r2SCAN+rVV10 run on 1,3-dimethylimidazol-2-ylidene adsorbed on bare Co(0001), adsorbed without dissociation, 1.19/nm² finished: net Bader charge on the adsorbate = 0.04 e, work function change on adsorption = -2.05 eV, magnitude of the adsorbate's Hirshfeld spin moment = 0.12 μB
r2SCAN+rVV10//rev-vdW-DF2 run on I dissociation step SiIN(C(CH3)(NCH(CH3)2))(CH(CH3)2)(ad) → SiN(C(CH3)(NCH(CH3)2))(CH(CH3)2)(ad) + I(ad) on the Ni/Si-terminated NiSi(111) slab (remark: the same calculation in rev-vdW-DF2 missed its lab check; the surface itself rearranges; the saddle has no imaginary mode on a rigid slab) finished: activation barrier from the adsorbed reactant = 0.21 eV
B3LYP-D4/C-PCM run on fourth transition state in the aqueous cleavage of the Si-O bond of Si(OH)3-OSiH3 (a cluster model of SiO2) by water (helped by H3PO4), 3 further explicit waters, etchant at 1 mol/L, associative path; at this point: Si-O breaks finished: Si-O distance (bond to the leaving group) = 2.246 Å, magnitude of the imaginary frequency = 150 cm-1
PBE0-D3(BJ)//ωB97X-D3(BJ) run on polar dissociation of an isolated NbO2Cl molecule to NbOCl⁺ and O⁻ by electron impact (remark: not checked against measurements) finished: thermochemical threshold energy at 0 K = 13.08 eV
r2SCAN+rVV10 run on P42/nmc tetragonal ZrO2, In on 6.25% of cation sites, compensating O vacancies on 1.56% of O sites, polar-phase (111) in-plane lattice, ε_∥ = -2%, this phase in its lowest-energy epitaxial orientation, single quasirandom Zr30In2O63 supercell finished: effective coordination number of In = 6.2, mean bond length of In = 2.195 Å, effective coordination number of Zr = 6.6, mean bond length of Zr = 2.147 Å, effective coordination number of O = 3.3, mean bond length of O = 2.149 Å
r2SCAN with HSE06 band edges run on GeSi3 [P-4m2], interstitial Zn, an ordered alloy (remark: a lower state may be missing; this method missed its lab check on levels) finished: zero phonon line (hole capture at charge 0) = 0.46 eV, relaxation energy (hole capture at charge 0) = 0.03 eV, emission width at 300 K (hole capture at charge 0) = 0.09 eV
r2SCAN+rVV10 on r2SCAN geometries run on one extra La atom in phosphosilicate glass whose P:Si atomic ratio is 1:8, charge state 0, averaged over the lowest-energy site in each cell (remark: not checked against measurements; the glass is a bond-switching model) finished: solution energy (against bulk La) = -2.36 eV, solution energy (against a free La atom) = -6.57 eV
PBE0-D3(BJ)/SMD//B3LYP-D4 with no outer waters run on aqueous conversion of [Al(HO2)(OH)(H2O)4]⁺ (octahedral, singlet, ligand bound by 1 O, protonated at O) to [Al(HO2)(OH)(H2O)3]⁺ (trigonal bipyramidal, singlet, ligand bound by 1 O, protonated at O), balanced by liquid water; ligand, in any protonation state: peroxide (remark: not checked against measurements) finished: standard Gibbs energy change at 25 °C = 2.6 kJ/mol
RPBE//rev-vdW-DF2 run on surface-bound Mo(PF3)2 on silicon-terminated Mo3Si(110) (remark: the same calculation in rev-vdW-DF2 missed its lab check) finished: formation energy (against Mo(s), HF(g), PH3(g) and H2(g)) = -2.72 eV
RPBE on rescaled r2SCAN geometries run on cubic copper (Cu) [Fm-3m, cubic], fluorine interstitial defect (F_i), p(HF) = p(H2) = 1 bar, assuming no compound formation (remark: not checked against measurements) finished: log10 of the solubility in F atoms per host atom (100 °C) = -45.8, log10 of the solubility in F atoms per host atom (400 °C) = -27.3, log10 of the solubility in F atoms per host atom (800 °C) = -18.6
ωB97X-D3(BJ) run on gas-phase protonolysis TS for ZrCl4 + CH3OH → Zr(CH3O)Cl3 + HCl, reaction path with spin multiplicity 1 finished: Zr-Cl distance (breaking bond) = 2.77 Å, Zr-Cl Mayer bond order (breaking bond) = 0.41, H-O distance (breaking bond) = 1.41 Å, H-O Mayer bond order (breaking bond) = 0.21, Zr-O distance (forming bond) = 2.00 Å, Zr-O Mayer bond order (forming bond) = 0.75
HISS run on near-interfacial V_O in an amorphous HfO2/In3GaZn2O8 bilayer, both layers amorphous, within non-crystalline HfO2, 0.1 Å from interface no. 1 (remark: one site in one model; one charge is only metastable; a lower structure may be missing; the same calculation in HSE06 missed its lab check) finished: transition level above valence band of amorphous In3GaZn2O8 (+2/0) = 4.03 eV
harmonic transition-state theory on r2SCAN+rVV10//rev-vdW-DF2 run on reaction Ru(PhEt)(chd)* → Ru(cyclo[CH2CHCHCHCHCH])(PhEt)* + H* on Ru(0001) precovered with 0.6 PhEt per nm², 1.59 nm² cell, PhEt: ethylbenzene, chd: 1,3-cyclohexadiene (remark: the same calculation in rev-vdW-DF2 missed its lab check on clean surfaces' barriers; any barrier to entering the layer is left out; may be too fast, as any rise to the separated fragments isn't counted) finished: log10 of the reaction probability per collision from the gas (300 °C, if the layer doesn't block it) = 0.0
DFT (r2SCAN) run on MoP [P-6m2], free-standing 0.92 nm diameter [10-10] nanowire, 26 atoms per repeat, as Mo13P13, 300 K, current along the wire, by projection on atomic spheres (remark: magnetic here, unlike the bulk, perhaps spuriously; functionals differ widely on its moments; very sensitive to the Fermi level) finished: share of the ballistic conductance (on the undercoordinated atoms) = 77.0 %
DFT (LDA) run on SrCeO3 (perovskite), space group Pnma, zero stress, pseudocubic axes with a ≤ b ≤ c (remark: not checked against measurements) finished: mean bond angle at the anions that join octahedra = 144.1 degrees, largest deviation of a cell angle from 90° = 1.6 degrees
r2SCAN on HSE06 geometries run on m-hafnium oxide, tungsten interstitial defect (W_i), charge +1, spin 1/2, about C1 symmetry, nucleus: O with 4 Hf at 2.13 to 2.35 Å, 2.85 Å from the atom with the most spin (remark: in a test radical the isotropic part was over 25% off the all-electron value) finished: isotropic ¹⁷O hyperfine coupling a = -32.9 MHz, axial ¹⁷O hyperfine coupling b (A∥ = a + 2b) = -6.78 MHz